Simulation summary

At the DFT (r2SCAN) level, a Pb-for-Sn substitution (PbSn) (4-fold site) in orthorhombic SrMg2Sn2 (Cmme, No. 67) (substitution level 1/12) shows a density of states within about 0.4 eV of the Fermi level of 0.190 states/eV per atom. According to DFT (PBEsol), a neutral N vacancy (VN) (site 2 of 4) in monoclinic Ga2AlN2As (Pm, No. 6) (calculated in a cell of 24 atoms) has a density of states within about 0.4 eV of the Fermi level of 0.138 states/eV per atom. At the BEEF-vdW level, an As-for-Si substitution (AsSi) in tetragonal ordered LaNiGe0.5Si0.5 (P4mm, No. 99) (substitution level 1/4) shows a density of states within about 0.4 eV of the Fermi level of 0.892 states/eV per atom. At the HSE12s level, tetragonal Nb2Pt9Au (P4/mmm, No. 123) shows a density of states within about 0.4 eV of the Fermi level of 0.325 states/eV per atom. According to DFT (r2SCAN), a Zn-for-Mg substitution (ZnMg) in hexagonal MgNi2Cu3 (P6/mmm, No. 191) (substitution level 1/6) has a density of states within about 0.4 eV of the Fermi level of 0.645 states/eV per atom. According to DFT-LDA, a Pd-for-Ir substitution (PdIr) in hexagonal PuIr3B2 (P6/mmm, No. 191) (substitution level 1/18) has a density of states within about 0.4 eV of the Fermi level of 1.189 states/eV per atom, a spin polarisation near the Fermi level of 74.14 %, a net spin moment of the cell of 30 μB and a largest spin moment on one atom of 4.768 μB. According to rMS-RPBEl, an Au-for-Cu substitution (AuCu) in tetragonal Nb4CuSi (P4/mcc, No. 124) (substitution level 1/4) has a density of states within about 0.4 eV of the Fermi level of 0.867 states/eV per atom. According to SG4, a neutral Al vacancy (VAl) (site 4 of 5) in monoclinic NiAg4Al5 (Pm, No. 6) (calculated in a cell of 40 atoms) has a density of states within about 0.4 eV of the Fermi level of 0.305 states/eV per atom. At the hybrid DFT (HSE06) level, Sr substituting for La in LaIn2Sn (P4/mmm) (1 in 8) shows a density of states within about 0.4 eV of the Fermi level of 0.426 states/eV per atom. According to DFT (PBEsol), neutral Ca on the In site (CaIn) in orthorhombic Ca5InSi2 (Fmmm, No. 69) (calculated in a cell of 32 atoms) has a density of states within about 0.4 eV of the Fermi level of 0.564 states/eV per atom. According to DFT (PBEsol), trigonal Zr2PdNi3Al2 (P3m1, No. 156) has a density of states within about 0.4 eV of the Fermi level of 0.619 states/eV per atom. According to DFT (r2SCAN), a neutral O vacancy (VO) (site 2 of 2) in tetragonal Cs4O5At (I4, No. 79) (calculated in a cell of 30 atoms) (remark: doubtful: the average over energy may be far from the value at the Fermi level itself, and can even change the other way) has a density of states within about 0.4 eV of the Fermi level of 0.194 states/eV per atom. According to DFT-LDA, a Mn-for-Co substitution (MnCo) (site 1 of 2) in tetragonal Co3NiSi8 (P4/mmm, No. 123) (substitution level 1/12) has a density of states within about 0.4 eV of the Fermi level of 0.350 states/eV per atom. According to DFT (PBEsol), Si substituting for Ga (site 1 of 5) in SrZn3Ga9 (C2/m) (11.1% Si) has a density of states within about 0.4 eV of the Fermi level of 0.349 states/eV per atom. At the N12 level, a neutral Cd-on-Yb antisite (14-fold site) in Yb5Cu2Cd (I4/mcm) (32-atom cell) (remark: doubtful) shows a density of states within about 0.4 eV of the Fermi level of 0.594 states/eV per atom. At the hybrid DFT (HSE06) level, a Si-for-Nb substitution (SiNb) (next to 5 Au and 9 Nb) in tetragonal Nb3Au2 (I4/mmm, No. 139) (16.7% Si doping) shows a density of states within about 0.4 eV of the Fermi level of 0.545 states/eV per atom.